First-principles data

Task: estimate the DFT-r2SCAN result for lithiated spinel LiTiO2.
Answer: ratio of the second-greatest to the greatest of the three principal plasma energies 1, share of sunlight that a flat surface absorbs 59 %, transmittance of daylight through a film 10 nm thick 95 %, plasmonic quality −ε1/ε2 at 633 nm 1.21, reflectance at 633 nm 52 % and mean ε2 of the transitions between bands from 800 to 2500 nm 16.8

Task: estimate the DFT-HSE06 result for NaCuO2 in C2/m.
Answer: highest vibration at Γ, without the longitudinal shift, in HSE06 699 cm⁻¹, strength of the strongest infrared line in HSE06 1311 km/mol per formula unit, strength per volume of all the infrared lines in HSE06 38.88 km/mol per Å³, share of the strongest infrared line in the strength of all, in HSE06 73 % and frequency of the strongest infrared line in HSE06 605 cm⁻¹